DFT results

HSEsol+SOC predicts that V6ZnSb (Pm-3) has a density of states N(E) averaged over approximately EF ± 0.2 eV of 1.049 states/eV per atom.